rev-vdW-DF2 gives Ru(CO)<sub>4</sub> adsorbed on the CO-precovered Al-terminated RuAl(100) surface (7.4 CO/nm²) (A = 1.07 nm²) (remark: an adsorbed state may be short-lived) a minimum bond length from adsorbed-species ruthenium to surface aluminum of 2.80 Å, a minimum bond length from adsorbed-species carbon to surface aluminum of 2.11 Å, a longest ruthenium-carbon bond length in the adsorbate of 2.05 Å and a longest carbon-oxygen bond length in the adsorbate of 1.18 Å.